Calculations on tetragonal ZrNbSe (P4/nmm) with r2SCAN yield a volumetric mass density of 7.01 g/cc, an E_coh per atom of 5.83 eV atom⁻¹ and a density of states at the Fermi energy of 0.577 per eV per atom. Calculations on orthorhombic ordered Sn0.5Si0.5O2 (Cmcm) with HSE06 yield a calculated smallest direct band-gap energy E_g,dir of 4.00 eV and a volumetric mass density of 4.94 g/cc. Calculations on tetragonal Nb2W (I4/mmm) with PBEsol yield an average volume per atom of 16.8 Å^3/atom. Calculations on cubic CaDyS2 (Fd-3m) (wavelength: 555, thickness: 200) with PBEsol yield a minimum plasma energy over polarizations of 4.64 eV, a second-largest principal plasma energy ħω_p as a fraction of the largest of 1, a photon-energy span of the optically clear window above the lowest-lying plasmon mode of 1.21 eV, a reflectance at 555 nm of 5 %, a Q_LSP (−ε′/ε″) at 555 nm of 0.00 and a lightness L* of 38. With HSE06, we obtain for Na2AuP (Cmcm) a calculated band gap E_g of 0.79 eV. Calculations on orthorhombic YZn3 (Pnma) with r²SCAN+rVV10 yield a majority-minus-minority spin polarisation of the current of 0.0 %, a √⟨v_F²⟩ of 4.82 10⁵ m/s, a min. plasma freq. over all directions of 3.23 eV, a ρλ of 17.4 10⁻¹⁶ Ω m², a resistivity × electron MFP, best axis of 13.8 10⁻¹⁶ Ω m² and a resistivity times electron mean free path along the axis where the product is largest of 24.5 10⁻¹⁶ Ω m². With r2SCAN, we obtain for orthorhombic SiP2 (Pnma) a net spin moment of 0.00 μB/atom. Calculations on tetragonal BiSbOS2 (P4/nmm) with r²SCAN+rVV10 yield a net spin moment of 0.00 μB/atom.